We ran MS2 on ZrRuFeSi (F-43m) (remark: doubtful: it includes the strain energy of another functional's geometry) and found that its ΔEf is -0.57 eV/atom.

When cubic pyrochlore Ta2Ca2O7 ((001) biaxial strain, ε = +2%) is calculated with HSE06, the calculated direct band gap is 3.676 eV, the hole eff. mass (directional harmonic avg.) is 1.728 m₀, the E_strain is 9.649 meV atom⁻¹ and the average in-plane stress (tensile positive) is 6.106 GPa.

We ran r2SCAN50 on monoclinic NbLa2KO6 (C2/m, no. 12) and found that its calculated energy gap is 8.32 eV.

When trigonal Hg3Mg3Se5Te (P3m1, no. 156) (in the Cd3Hg3Se5Te lattice) is calculated with MACE-MPA-0 (machine-learned potential), the Hill-averaged shear modulus GH is 15.12 GPa, the Hill-averaged Young's modulus is 39.11 GPa, the stiffness matrix element C11 is 57.18 GPa, the stiffness matrix element C12 is 22.16 GPa, the stiffness matrix element C13 is 16.95 GPa and the stiffness matrix element C33 is 57.04 GPa.

We ran PET-OMat-S (machine-learned potential) on MgSc3Cu2 (P4/mmm) and found that its stiffness matrix element C44 is 47.99 GPa, its isotropic Poisson ratio (VRH) is 0.299, its isotropic aggregate VP is 4.821 km s⁻¹, its isotropic aggregate VS is 2.584 km s⁻¹ and its Debye characteristic temperature from elastic data is 320.0 K.

We ran CAM-B3LYP+SOC on triclinic C16H4Cl4N4 (P-1, no. 2) and found that its calculated direct band gap is 4.998 eV.

When cubic BiY (Pm-3m, no. 221) is calculated with r2SCAN, the density of states N(E) averaged over approximately EF ± 0.2 eV is 0.797 states/eV per atom.

When hexagonal NiCo2Mo3 (P-6m2, no. 187) is calculated with PBEsol, the volume per atom is 12.8 Å^3/atom.

When tetragonal Zn2CoMn (I4/mmm, no. 139) (pressurized to 3 GPa) is calculated with PBEsol+DMFT, the long-time d-shell moment in the paramagnet (maximum over sites) is 3.112 Bohr magnetons and the largest unscreened (instantaneous) d-shell local moment is 3.316 Bohr magnetons.

When tetragonal Re3Ge (I4/mmm, no. 139) is calculated with PBEsol (remark: doubtful: the cell is unstable against strain in DFT), the stiffness matrix element C11 is 299.8 GPa, the stiffness matrix element C12 is 366.9 GPa, the stiffness matrix element C13 is 284.9 GPa, the stiffness matrix element C33 is 367.7 GPa and the stiffness matrix element C44 is 78.24 GPa.

When tetragonal SnTiSr3O7 (I4mm, no. 107) is calculated with HSEsol, the volume per atom is 13.2 Å^3/atom.

We ran PBEsol on tetragonal ZnLi3Ir8Ge4 (I4/mmm, no. 139) and found that its bulk modulus K is 206 GPa.

We ran AM05 on hexagonal PbInSb (P6_3mc, no. 186) ((0001) biaxial strain, ε = +3%) (remark: doubtful) and found that its density of states N(E) averaged over approximately EF ± 0.2 eV is 0.444 states/eV per atom.

We ran PET-OMat-S (machine-learned potential) on tetragonal NbTa (P4/mmm, no. 123) and found that its energy relative to the Fd-3m ordering is -0.496 meV atom⁻¹.

When LuInCl2Br4 (C2) is calculated with r2SCAN+D3(BJ), the electron band mass is 0.81 m₀.

We ran rev-vdW-DF2 on Co2Te (Cmcm) and found that its volume per atom is 17.3 Å^3/atom.

We ran BEEF-vdW on TlSe-type GaInSe2 (I4/mcm, no. 140) (uniaxial strain ε = +1.6% along [110]) and found that its calculated direct band gap is 0.192 eV.

When NbRu5CoAl5 (I-4m2) (at 9 GPa) is calculated with PET-MAD-S 1.6 (machine-learned potential), the volume per atom is 12.9 Å^3/atom.

When RbTlZn2Sb2 (P-3m1) is calculated with PET-OMat-S (machine-learned potential), the lowest ω_opt(Γ) (< 0 if imaginary) is 34.01 cm^-1.

When triclinic Ga2MgAg2Y2 (P1, no. 1) (P1 ordered phase) is calculated with HSE03+SOC, the density of states N(E) averaged over approximately EF ± 0.4 eV is 0.507 states/eV per atom.

When hexagonal GaNiMo4C2 (P-6m2, no. 187) is calculated with SevenNet-0 (machine-learned potential), the bulk modulus K is 215 GPa.

When tetragonal Al5Rh3Pt2 (P4/mmm, no. 123) is calculated with MACE-MPA-0 (machine-learned potential), the ΔEf is -1.02 eV/atom.

We ran PBEsol on orthorhombic Al4PtCo2 (Imm2, no. 44) and found that its density of states N(E) averaged over approximately EF ± 0.2 eV is 0.490 states/eV per atom.

We ran AM05 on Sr2AgBi (Fm-3m) (remark: doubtful: it includes the strain energy of another functional's geometry) and found that its ΔEf is -0.60 eV/atom.

We ran PBEsol on orthorhombic NiSe (Cmcm, no. 63) and found that its density of states N(E) averaged over approximately EF ± 0.4 eV is 0.680 states/eV per atom, its Hill-averaged shear modulus GH is 29.91 GPa, its Hill-averaged Young's modulus is 83.68 GPa, its isotropic Poisson ratio (VRH) is 0.399, its isotropic aggregate VP is 4.788 km s⁻¹ and its isotropic aggregate VS is 1.964 km s⁻¹.

When trigonal Ga2In4N5As (P3m1, no. 156) is calculated with HSE06, the calculated energy gap is 0.00 eV.

We ran PET-MAD-S 1.6 (machine-learned potential) on orthorhombic PbNb5 (Cmmm, no. 65) and found that its ΔEf is 0.05 eV/atom.

When rhombohedral Ga4CdSb4Se (R3m, no. 160) is calculated with r2SCAN, the volume per atom is 28.9 Å^3/atom.

We ran PBEsol on tetragonal AlAu5 (P4/mmm, no. 123) and found that its bulk modulus K is 156 GPa.

When orthorhombic AlGa3Sb4 (Amm2, no. 38) is calculated with PET-OMAD-S (machine-learned potential), the volume per atom is 28.7 Å^3/atom.

When Hg2Mn6S7Se (P3m1) is calculated with HSE06 (remark: not the ground state), the maximum spin magnetic moment on a single atom is 4.543 Bohr magnetons.

When trigonal InGeP (P3m1, no. 156) ((0001) biaxial strain, ε = -1.5%) is calculated with PBEsol+D3(BJ), the volume per atom is 23.4 Å^3/atom.